First-principles data

Within HSE06, the neutral Cl vacancy (VCl) in a sheet of PdCl$_2$ (palladium chloride) (cell size N$_{atoms}$ = 36) is found to have a geometric thickness (center to center of the outermost atoms) of 3.321 angstrom, a mean radial displacement of the defect's first coordination shell (positive outward) of -0.002 angstrom and a maximum change in position of a host atom of 1.101 angstrom.
The neutral Si vacancy (VSi) (site 3 of 7) in GeSi$_{11}$ (R3) (cell size N$_{atoms}$ = 48) was studied in r²SCAN+rVV10, where its cell spin magnetic moment equals 2 Bohr magnetons and its largest local spin magnetic moment μ$_{spin}$ equals 0.253 Bohr magnetons.